Simulation summary

Calculations on gaseous Ir(hfac)(C2H4)2⁺ (doublet, cation of: bis(ethylene)(hexafluoroacetylacetonato)iridium) with ωB97X-D3(BJ) yield a zero point energy (ZPE) of 4.893 eV. With ωB97X-D3(BJ), we obtain for gaseous Si(allyl)F3⁻ (doublet, anion of: (allyl)trifluorosilane) (remark: the ion is at best metastable) a zero point energy (ZPE) of 2.060 eV. Calculations on gaseous CI2⁻ (doublet, anion of: diiodomethylene) with ωB97X-D3(BJ) yield a zero point energy (ZPE) of 0.062 eV. Calculations on gaseous FeH(CO)4⁺ (singlet, cation of: tetracarbonylhydridoiron) with ωB97X-D3(BJ) yield a zero point energy (ZPE) of 1.150 eV. With ωB97X-D3(BJ), we obtain for gaseous PdCp(NH2)⁻ (doublet, rearranged, anion of: amido(cyclopentadienyl)palladium) a zero point energy (ZPE) of 2.874 eV. Calculations on gaseous YH2(OH)⁺ (doublet, rearranged, cation of: dihydrido(hydroxo)yttrium) with ωB97X-D3(BJ) yield a zero point energy (ZPE) of 0.711 eV, a minimum harmonic frequency ω_min of 151 1/cm and a harmonic wavenumber of the highest-frequency mode of 4281 1/cm. With ωB97X-D3(BJ), we obtain for gaseous OsO4⁻ (doublet, anion of: osmium tetroxide) a zero point energy (ZPE) of 0.321 eV, a minimum harmonic frequency ω_min of 239 1/cm and a harmonic wavenumber of the highest-frequency mode of 999 1/cm. Calculations on gaseous SnMe3Br⁻ (doublet, anion of: bromotrimethyltin) with ωB97X-D3(BJ) yield a zero point energy (ZPE) of 2.899 eV.